Calculated properties

- CsXeF7 [P213]: DFT (r2SCAN) k²_max (thickness-shear mode) 1.2 %, maximum effective transverse piezoelectric coefficient e31,f 0.08 C/m2, largest energy harvesting figure of merit e31,f²/ε 0.11 GPa
- La₄O₄S₂Se [#38]: DFT (r2SCAN) k²_max (thickness-shear mode) 15.3 %, maximum effective transverse piezoelectric coefficient e31,f 1.06 C/m2, largest energy harvesting figure of merit e31,f²/ε 5.9 GPa
- Bi₃FO₁₄Se₅ [#4]: DFT (r2SCAN) k²_max (thickness-shear mode) 0.6 %, maximum effective transverse piezoelectric coefficient e31,f 0.20 C/m2, largest energy harvesting figure of merit e31,f²/ε 0.29 GPa
- BeN₂Sn [#33]: DFT (r2SCAN) k²_max (thickness-shear mode) 2.5 %, maximum effective transverse piezoelectric coefficient e31,f 0.72 C/m2, largest energy harvesting figure of merit e31,f²/ε 4.7 GPa
- As₄BeSn₂Zn [#121]: DFT (r2SCAN) k²_max (thickness-shear mode) 0.1 %, maximum effective transverse piezoelectric coefficient e31,f 0.07 C/m2, largest energy harvesting figure of merit e31,f²/ε 0.04 GPa
- KNiPO4 [Pna21]: r2SCAN+U and HSE06 k²_max (thickness-shear mode) 2.5 %, maximum effective transverse piezoelectric coefficient e31,f 0.29 C/m2, largest energy harvesting figure of merit e31,f²/ε 1.4 GPa
- CdMg₄Se₅ [#156]: r2SCAN+rVV10 and r2SCAN k²_max (thickness-shear mode) 6.0 %, maximum effective transverse piezoelectric coefficient e31,f 0.42 C/m2, largest energy harvesting figure of merit e31,f²/ε 2.5 GPa
- SSeZn₂ [#156]: DFT (r2SCAN) k²_max (thickness-shear mode) 0.4 %, maximum effective transverse piezoelectric coefficient e31,f 0.12 C/m2, largest energy harvesting figure of merit e31,f²/ε 0.2 GPa
- half-Heusler LiMgBi [F-43m]: r2SCAN+rVV10 and r2SCAN k²_max (thickness-shear mode) 0.0 %, maximum effective transverse piezoelectric coefficient e31,f 0.03 C/m2, largest energy harvesting figure of merit e31,f²/ε 0.01 GPa
- BaGeSe₂ [#26]: r2SCAN+rVV10 and r2SCAN k²_max (thickness-shear mode) 1.1 %, maximum effective transverse piezoelectric coefficient e31,f 0.25 C/m2, largest energy harvesting figure of merit e31,f²/ε 0.25 GPa
- hexagonal tungsten disilicide [#180]: DFT (r2SCAN) k²_max (thickness-shear mode) 0.2 %, maximum effective transverse piezoelectric coefficient e31,f 0.77 C/m2, largest energy harvesting figure of merit e31,f²/ε 1.3 GPa
- magnesium sulphide (MgS) [#160]: DFT (r2SCAN) k²_max (thickness-shear mode) 5.4 %, maximum effective transverse piezoelectric coefficient e31,f 0.37 C/m2, largest energy harvesting figure of merit e31,f²/ε 2.4 GPa
- lithium orthotantalate (Li₃TaO₄) [#31]: DFT (r2SCAN) k²_max (thickness-shear mode) 33.4 %, maximum effective transverse piezoelectric coefficient e31,f 1.34 C/m2, largest energy harvesting figure of merit e31,f²/ε 20.6 GPa
- AgS₂Y [#113]: DFT (r2SCAN) k²_max (thickness-shear mode) 0.2 %, maximum effective transverse piezoelectric coefficient e31,f 0.30 C/m2, largest energy harvesting figure of merit e31,f²/ε 0.61 GPa
- AsPSnZn [#24]: DFT (r2SCAN) k²_max (thickness-shear mode) 0.1 %, maximum effective transverse piezoelectric coefficient e31,f 0.07 C/m2, largest energy harvesting figure of merit e31,f²/ε 0 GPa
- CuMg2GaSe4 [I-42m]: DFT (r2SCAN) k²_max (thickness-shear mode) 1.2 %, maximum effective transverse piezoelectric coefficient e31,f 0.17 C/m2, largest energy harvesting figure of merit e31,f²/ε 0.4 GPa
- MgO₃Zn₂ [#9]: DFT (r2SCAN) k²_max (thickness-shear mode) 11.8 %, maximum effective transverse piezoelectric coefficient e31,f 0.84 C/m2, largest energy harvesting figure of merit e31,f²/ε 9.9 GPa
- GeMnO₆Sn [#102]: r2SCAN+U and HSE06 k²_max (thickness-shear mode) 0.1 %, maximum effective transverse piezoelectric coefficient e31,f 0.11 C/m2, largest energy harvesting figure of merit e31,f²/ε 0.09 GPa
- FNa₅O₁₆Si₄Sm₄ [#82]: DFT (r2SCAN) k²_max (thickness-shear mode) 0.6 %, maximum effective transverse piezoelectric coefficient e31,f 0.30 C/m2, largest energy harvesting figure of merit e31,f²/ε 0.75 GPa
- MnNiO₁₂V₄ [#5]: r2SCAN+U and HSE06 k²_max (thickness-shear mode) 0.3 %, maximum effective transverse piezoelectric coefficient e31,f 0.11 C/m2, largest energy harvesting figure of merit e31,f²/ε 0.16 GPa
- alpha-BiBO: DFT (r2SCAN) k²_max (thickness-shear mode) 32.7 %, maximum effective transverse piezoelectric coefficient e31,f 0.94 C/m2, largest energy harvesting figure of merit e31,f²/ε 10.9 GPa
- CaO₇Si₂Ti [#5]: DFT (r2SCAN) k²_max (thickness-shear mode) 26.7 %, maximum effective transverse piezoelectric coefficient e31,f 3.04 C/m2, largest energy harvesting figure of merit e31,f²/ε 45.3 GPa
- Co₃O₈Zn₂ [#186]: r2SCAN+U and HSE06 k²_max (thickness-shear mode) 0.1 %, maximum effective transverse piezoelectric coefficient e31,f 0.21 C/m2, largest energy harvesting figure of merit e31,f²/ε 0.55 GPa
- CaO₆Sn₂Sr [#31]: DFT (r2SCAN) k²_max (thickness-shear mode) 0.5 %, maximum effective transverse piezoelectric coefficient e31,f 0.26 C/m2, largest energy harvesting figure of merit e31,f²/ε 0.52 GPa